With hybrid DFT (HSE06), we obtain for a film, in (100) orientation, of Al<sub>2</sub>HfTi<sub>2</sub> (about 7 Å thick (on the ordered crystal's own axes), with Ga for the outermost Al) a work function of 3.99 eV. With DFT (r2SCAN), we obtain for the (100) surface of Hf2WSi2 (space group P4/mbm) (6.6 Å film) a work function of 4.11 eV. With PBEsol+SOC, we obtain for the (11-20) AuCoIn surface (space group P3m1, no. 156) (4.4 Å film) a work function of 4.51 eV. With r²SCAN+rVV10, we obtain for the (100) Cu<sub>3</sub>NiPt<sub>2</sub> surface (space group C2/m, no. 12) (11.7 Å film) a work function of 4.89 eV. With DFT (r2SCAN), we obtain for the (100) Al<sub>2</sub>Ni<sub>2</sub>Sc surface (space group P4/nmm, no. 129) (3.8 Å film) a work function of 4.00 eV. Calculations on the (101) Cu<sub>8</sub>Si surface (space group I4/mmm, no. 139) (13.1 Å film) with hybrid DFT (HSE06) yield a work function of 4.34 eV. With DFT (PBEsol), we obtain for the (11-20) surface of BaMoF6 (space group R-3) (15.9 Å film) a work function of 4.38 eV. Calculations on the (100) AsNbNi surface (space group Pnma, no. 62) (9.4 Å film) with HISS yield a work function of 5.19 eV. With DFT (r2SCAN), we obtain for the (10-10) Ni<sub>4</sub>Si<sub>2</sub>Zr<sub>3</sub> surface (space group P-62m, no. 189) (21.8 Å film) a work function of 3.79 eV. With r²SCAN+D3(BJ), we obtain for a nanosheet of Nb<sub>2</sub>Se<sub>3</sub> (space group P3m1, no. 156) (2 layers) (remark: doubtful) a work function of 5.30 eV. Calculations on the (11-20) AsHgSb surface (space group P3m1, no. 156) (21.8 Å film) with hybrid DFT (HSE06) yield a work function of 4.23 eV. Calculations on the (10-10) Al<sub>3</sub>Hf<sub>3</sub>Ir<sub>2</sub>Rh surface (space group P-62m, no. 189) (6.2 Å film) with DFT (r2SCAN) yield a work function of 3.79 eV. With DFT (PBEsol), we obtain for the (110) surface of Mn5ZnGa4 (space group P4/mmm) (7.6 Å film) a work function of 4.51 eV. Calculations on the (100) Si<sub>2</sub>TiW surface (space group Pmn2<sub>1</sub>, no. 31) (4.0 Å film) with DFT (PBEsol) yield a work function of 4.64 eV. With hybrid DFT (HSE06), we obtain for the (110) surface of BaSr2Zn (space group P4mm) (11.4 Å film) a work function of 2.58 eV. Calculations on the (010) PtSeTe surface (space group C2/m, no. 12) (9.9 Å film) with mBEEF yield a work function of 5.29 eV. Calculations on the (110) surface of YAg2Al (space group Fm-3m) (11.9 Å film) with DFT (PBEsol) yield a work function of 3.59 eV. Calculations on the (110) Hf<sub>2</sub>InMo surface (space group P4/mmm, no. 123) (4.8 Å film) with DFT (r2SCAN) yield a work function of 4.48 eV. With r²SCAN+D3(BJ), we obtain for the (110) surface of Sc5Ag4Zn (space group P4/mmm) (9.5 Å film) a work function of 3.72 eV. Calculations on the (010) Fe<sub>4</sub>NiPd<sub>3</sub> surface (space group C2/m, no. 12) (5.4 Å film) with DFT (r2SCAN) yield a work function of 4.21 eV. With SOGGA, we obtain for the (110) Mg<sub>8</sub>NiPt<sub>2</sub> surface (space group C2/m, no. 12) (4.3 Å film) a work function of 3.01 eV. With DFT (r2SCAN), we obtain for the (100) surface of SrPtAl2Si (space group I4mm) (8.4 Å film) a work function of 3.82 eV. With r²SCAN+D3(BJ), we obtain for the (110) AuHf<sub>4</sub>Ir surface (space group P4/mmm, no. 123) (4.6 Å film) a work function of 4.01 eV. Calculations on the (100) TiV<sub>5</sub> surface (space group Cmmm, no. 65) (10.8 Å film) with DFT (LDA) yield a work function of 4.89 eV. With hybrid DFT (HSE06), we obtain for the (110) surface of RhPt5Pd4 (space group P4/mmm) (7.8 Å film) a work function of 5.33 eV. Calculations on the (001) Ga<sub>2</sub>IrSc surface (space group P2<sub>1</sub>/m, no. 11) (9.6 Å film) with r²SCAN+SOC yield a work function of 3.42 eV. With r²SCAN+rVV10, we obtain for the (001) CoSi<sub>2</sub>Zr<sub>2</sub> surface (space group C2/m, no. 12) (8.2 Å film) a work function of 3.37 eV. Calculations on the (110) surface of ZrPdIn2 (space group P4/mmm) (4.5 Å film) with MVS yield a work function of 4.14 eV. With DFT (r2SCAN), we obtain for the (001) Au<sub>8</sub>Rh surface (space group I4/mmm, no. 139) (6.1 Å film) a work function of 5.29 eV. Calculations on the (11-20) CaS<sub>2</sub>Y surface (space group P6<sub>3</sub>/mmc, no. 194) (7.7 Å film) with DFT (PBEsol) yield a work function of 2.58 eV. Calculations on the (001) Ni<sub>3</sub>V<sub>2</sub> surface (space group Cmcm, no. 63) (4.1 Å film) with DFT (PBEsol) yield a work function of 4.80 eV. Calculations on the (100) CN<sub>2</sub>Sc<sub>6</sub> surface (space group C2/m, no. 12) (6.9 Å film) with DFT (PBEsol) yield a work function of 2.80 eV.